Simulation summary

At the BEEF-vdW level, tetragonal W2NbRu2Cu (space group P4mm, tetragonal) shows an E_f of 0.12 eV per atom. At the r2SCAN meta-GGA level, orthorhombic TiGeO4 (space group Cmmm, orthorhombic) (at p = 5 GPa) shows a unit cell dimension a of 6.338 Å, a b-axis lattice constant of 6.374 Å, a lattice parameter c of 2.890 Å, a ρ_calc of 5.248 g/cm3, a mean nearest-neighbor separation of 1.897 Å and a shortest O–neighbor distance in the first coordination shell of 1.889 Å. At the rev-vdW-DF2 level, tetragonal La3RuZn2 (space group P4/mmm, tetragonal) shows an E_f of -0.22 eV per atom. According to PET-MAD-S 1.6 (machine-learned potential), tetragonal PtAu (space group P4/mmm, tetragonal) (m/n superlattice, m = 1, n = 1) has an atomic volume of 16.5 A^3/atom. At the vdW-DF-C09 level, rhombohedral LuAuSTe (space group R-3m, rhombohedral) shows an atomic volume of 25.3 A^3/atom. At the optB88-vdW level, TiGeSi2O8 (space group Immm) (-1.6% biaxial strain in the (001) plane) shows a computed bandgap energy of 1.56 eV. According to r2SCAN+rVV10+SOC, tetragonal Sn4CGe3 (space group P-4m2, tetragonal) has an E_f of 0.36 eV per atom. According to GGA-PBEsol, triclinic Mg4Zn2Te3S3 (space group P1, triclinic) has an E_f of -0.90 eV per atom. At the r2SCAN meta-GGA level, hexagonal ZrCuSn (space group P6_3mc, hexagonal) shows a basal-plane resistivity due to electron-phonon scattering at 300 K of 102.5 uOhm cm, a phonon contribution to the c-axis resistivity at 300 K of 20.88 uOhm cm, an electron-phonon coupling constant λ of 0.324 and an electronic mean free path at T = 300 K of 6.310 nm. At the HSE06 hybrid DFT level, hexagonal ScInS2 (space group P6_3/mmc, hexagonal) (biaxial ε∥ = -4.5%, (0001) plane) (remark: doubtful) shows a computed Eg (direct) of 2.150 eV. According to r2SCAN+rVV10, monoclinic Sn2Ge2S3Te (space group Pm, monoclinic) has a hole effective mass (harmonic mean over directions) of 0.588 m_0 and a highest phonon frequency at q = 0 for the cell used in the calculation of 308.2 1/cm. According to SOGGA, rhombohedral KLu2FeO6 (space group R-3, rhombohedral) has a net spin moment of 0.30 μB/atom. According to r2SCAN+D3(BJ), 2H-tin disulfide (space group P-3m1, trigonal) (under +0.75% shear between [0001] and [11-20]) has a computed Eg (direct) of 2.240 eV. In experiments on unstrained SnS2 (CdI2 type, P-3m1), the smallest direct gap is 2.88 eV (single crystal, forbidden direct transitions, optical absorption). At the HSE06 hybrid DFT level, B1 scandium nitride (under uniaxial strain of +1.5% in the [111] direction) shows a unit cell dimension a of 4.504 Å, a ρ_calc of 4.286 g/cm3, a mean nearest-neighbor separation of 2.252 Å, a shortest N–neighbor distance in the first coordination shell of 2.252 Å, a distance from N to its farthest first-shell neighbor of 2.252 Å and an average lateral strain of -0.229 %. In experiments on unstrained ScN (Fm-3m), the density is 4.2 g/cm³. In experiments on unstrained ScN (face-centred cubic, Fm-3m), a = 4.496 Å. According to r2SCAN meta-GGA, orthorhombic TiMo3 (space group Immm, orthorhombic) has a unit cell dimension a of 3.160 Å, a b-axis lattice constant of 4.424 Å, a lattice parameter c of 8.936 Å, a ρ_calc of 8.925 g/cm3 and a mean nearest-neighbor separation of 2.695 Å. According to N12, B2NP (space group P3m1) has a transverse elastic wave velocity in the polycrystal of 7.657 km/s and a Debye characteristic temperature from elastic data of 1230 K.